Within r2SCAN, AgCo5Se8 (Cm, No. 8) is found to have a mean atoms-in-molecules (AIM) charge on Ag of 0.36 e, a mean atoms-in-molecules (AIM) charge on Co of 0.58 e and a mean atoms-in-molecules (AIM) charge on Se of -0.41 e.
Within r2SCAN+U, BiVSbO6 (C2/c) is found to have a mean atoms-in-molecules (AIM) charge on Bi of 2.12 e, a mean atoms-in-molecules (AIM) charge on V of 2.23 e, a mean atoms-in-molecules (AIM) charge on Sb of 3.05 e and a mean atoms-in-molecules (AIM) charge on O of -1.23 e.
Within r2SCAN, MnPd8As2 (Cm, No. 8) is found to have a mean atoms-in-molecules (AIM) charge on Mn of 0.96 e, a mean atoms-in-molecules (AIM) charge on Pd of -0.17 e and a mean atoms-in-molecules (AIM) charge on As of 0.21 e.
Within r2SCAN, Ca2CoSn8 (P4/mmm, No. 123) is found to have a mean atoms-in-molecules (AIM) charge on Ca of 1.33 e, a mean atoms-in-molecules (AIM) charge on Co of -0.33 e and a mean atoms-in-molecules (AIM) charge on Sn of -0.29 e.
NiB2S4O16 (C2/c, No. 15) was studied in r2SCAN+U, where its mean atoms-in-molecules (AIM) charge on Ni equals 1.53 e, its mean atoms-in-molecules (AIM) charge on B equals 2.46 e, its mean atoms-in-molecules (AIM) charge on S equals 4.09 e and its mean atoms-in-molecules (AIM) charge on O equals -1.43 e.
CsGa3 (I-4m2, No. 119) was studied in r2SCAN, where its mean atoms-in-molecules (AIM) charge on Cs equals 0.67 e and its mean atoms-in-molecules (AIM) charge on Ga equals -0.22 e.
Within r2SCAN, Zr4O5N2 (I4cm) is found to have a mean atoms-in-molecules (AIM) charge on Zr of 2.59 e, a mean atoms-in-molecules (AIM) charge on O of -1.37 e and a mean atoms-in-molecules (AIM) charge on N of -1.76 e.
Within r2SCAN, TiNiPt6 (P4/mmm) is found to have a mean atoms-in-molecules (AIM) charge on Ti of 1.70 e, a mean atoms-in-molecules (AIM) charge on Ni of 0.54 e and a mean atoms-in-molecules (AIM) charge on Pt of -0.37 e.